Calculated properties

Calculations on the aqueous deprotonation step [Au(C2O4)(H2O)]⁻ → [Au(C2O4)(OH)]²⁻ + H⁺ (ligand, in any protonation state: oxalate) with ωB97M-V/C-PCM//B3LYP-D4 with no outer waters and a literature proton hydration energy (remark: the same calculation in ωB97M-V/SMD missed its lab check) yield an acidity constant pK_a at 25 °C of 4.8.
With r²SCAN-D4/SMD//B3LYP-D4 with no outer waters and a literature proton hydration energy, we obtain for the aqueous equilibrium [Co(C6H5O7)(H2O)3] ⇌ [Co(C6H4O7)(H2O)3]⁻ + H⁺ (ligand, in any protonation state: citrate) (remark: the same calculation in ωB97M-V/SMD missed its lab check; the method's mean absolute error on like measurements is 4.0 log units) an acidity constant pK_a at 25 °C of 7.1.
Calculations on the aqueous equilibrium [Au(C2H4O2)(OH)(H2O)2]²⁺ ⇌ [Au(C2H3O2)(OH)(H2O)2]⁺ + H⁺ (ligand, in any protonation state: acetate) with ωB97M-V/SMD//B3LYP-D4 with no outer waters and a literature proton hydration energy (remark: this method missed its lab check; the method's mean absolute error on like measurements is 4.1 log units) yield an acidity constant pK_a at 25 °C of -11.8 and a standard Gibbs free energy of reaction at 25 °C of -67.2 kJ mol⁻¹.
With ωB97M-V/C-PCM//B3LYP-D4 with no outer waters and a literature proton hydration energy, we obtain for the acid dissociation [Au(C5H7O2)(H2O)] ⇌ [Au(C5H7O2)(OH)]⁻ + H⁺ in water (ligand, in any protonation state: acetylacetonate) (remark: the same calculation in ωB97M-V/SMD missed its lab check) an acidity constant pK_a at 25 °C of 7.3.
Calculations on the aqueous equilibrium [MoO2(HPO4)(OH)(H2O)2]⁻ ⇌ [MoO3(HPO4)]²⁻ + 2 H2O + H⁺ (ligand, in any protonation state: phosphate) with ωB97M-V/SMD//B3LYP-D4 with 12 explicit outer waters (remark: this method missed its lab check; the method's mean absolute error on like measurements is 1.6 log units) yield an acidity constant pK_a at 25 °C of 3.2 and a standard Gibbs free energy of reaction at 25 °C of 18.4 kJ mol⁻¹.
With ωB97M-V/C-PCM//B3LYP-D4 with no outer waters and a literature proton hydration energy, we obtain for the loss of H⁺ from [La(C2H4NO2)(H2O)8]²⁺ to form [La(C2H4NO2)(OH)(H2O)7]⁺ in aqueous solution (ligand, in any protonation state: glycinate) (remark: the same calculation in ωB97M-V/SMD missed its lab check) an acidity constant pK_a at 25 °C of 8.4.
Calculations on the acid dissociation [CeF3(H2O)4] ⇌ [CeF3(OH)(H2O)3]⁻ + H⁺ in water with PBE0-D3(BJ)/SMD//B3LYP-D4 with 12 explicit outer waters (remark: the same calculation in ωB97M-V/SMD missed its lab check; the method's mean absolute error on like measurements is 2.2 log units) yield an acidity constant pK_a at 25 °C of 12.1.
With PBE0-D3(BJ)/SMD//B3LYP-D4 with no outer waters and a literature proton hydration energy, we obtain for the acid dissociation [Zr(C2O4)2(H2O)4] ⇌ [Zr(C2O4)2(OH)(H2O)3]⁻ + H⁺ in water (ligand, in any protonation state: oxalate) (remark: the same calculation in ωB97M-V/SMD missed its lab check; the method's mean absolute error on like measurements is 4.1 log units) an acidity constant pK_a at 25 °C of 2.3.